Simulation summary

trigonal ErPd3Zn2 (P-3m1) / r2SCAN / shear modulus 29 GPa / Young's modulus 80 GPa
(103)-oriented Na$_3$CaTbMo$_4$O$_{16}$ surface (P$\bar{1}$, no. 2) / r2SCAN / surface energy 0.5 J/m²